First-principles data

| Crystal | Case | Functional | Remark | Result |
|---|---|---|---|---|
| polar Pca2₁ phase of ZrO2 with 3.12 cat.% Ba and compensating vacancies on 1.56% of O sites | (111) film biaxially strained by 0%, one Zr31BaO63 SQS, P reversal in 32 f.u., lowest path found, path unconstrained | HSE06 on r²SCAN+rVV10 geometries | - | calculated VBM–CBM gap (at the transition state) 5.3 eV |
| w-ZnSe with a 180° domain wall on (10-10) | zigzag IDB*, -3% biaxial strain in the c-plane | r²SCAN+rVV10 | not checked against measurements; small changes of the gap are unreliable | calculated VBM–CBM gap (of a single domain, on the supercell's k-mesh) 1.9 eV; calculated VBM–CBM gap (with the walls, on the supercell's k-mesh) 2.0 eV; VBM shift relative to a single domain -0.01 eV; CBM shift with respect to the single domain 0.05 eV |
| monolayer Ga2S3 in the α-In2Se3 structure | biaxially strained by +4%, initialized in a polar state and then relaxed, six-coordinate metal layer above the four-coordinate one | PBEsol with spin-orbit coupling | not checked against measurements | calculated VBM–CBM gap 1.4 eV |
| antipolar o-Hf0.5Zr0.5O2 (Pbca) with 6.25% Gd cation substitution compensated by 1.56% vacancies on the O sublattice | epitaxially strained to the (111) plane of the polar phase at -1% biaxial strain, in its own lowest-energy orientation, single Hf15Zr15Gd2O63 SQS | DFT (PBEsol) | not checked against measurements; 4f levels left out | calculated VBM–CBM gap (counting any defect levels) 3.5 eV |